{"compound": "ZrTaNbRu3 intermetallic", "space_group": "P4mm", "method": "HSE", "calculated bandgap [eV]": 0.00}
{"compound": "rubidium potassium palladium bromide (RbKPdBr4)", "space_group": "Pmmm", "method": "MVS", "calculated bandgap [eV]": 1.41}
{"compound": "NBrCl", "space_group": "P-1", "system": "(100) plane strained biaxially by +2.4%, remaining dimensions unchanged", "method": "r²SCAN+D3(BJ)", "calculated bandgap [eV]": 2.04}
{"compound": "AuRhCuZn intermetallic", "space_group": "F-43m", "method": "HSE", "calculated bandgap [eV]": 0.00}
{"compound": "Li3Lu2ScPt3Ge3", "space_group": "Imm2", "method": "PBE0-1/3+SOC", "calculated bandgap [eV]": 2.04}
{"compound": "Na2SeO4", "space_group": "I-42m", "system": "using the Na2TeO4 cell parameters", "method": "GLLB-SC", "calculated bandgap [eV]": 7.81}
{"compound": "cesium sodium lithium selenide (Cs2NaLiSe2)", "space_group": "P-4m2", "method": "r²SCAN", "calculated bandgap [eV]": 2.88}
{"compound": "WRu2Ag intermetallic", "space_group": "Ama2", "method": "OFR2", "calculated bandgap [eV]": 0.00}
{"compound": "zinc phosphide (ZnP2)", "space_group": "P-3m1", "method": "DFT-LDA", "calculated bandgap [eV]": 0.00, "observed": "ZnP2 (β, monoclinic): band gap = 1.6 eV (single crystal, exciton series limit, exciton absorption series)"}
{"compound": "indium gallium phosphide (InGa3P4)", "space_group": "Pm", "system": "at 6 gigapascals", "method": "r²SCAN", "calculated bandgap [eV]": 1.56}
{"compound": "zinc gadolinium platinum germanide (ZnGdPtGe2)", "space_group": "I-4m2", "method": "HSE", "calculated bandgap [eV]": 0.00}
{"compound": "cesium sodium hydride (CsNa2H3)", "space_group": "Immm", "method": "HSE", "calculated bandgap [eV]": 3.90}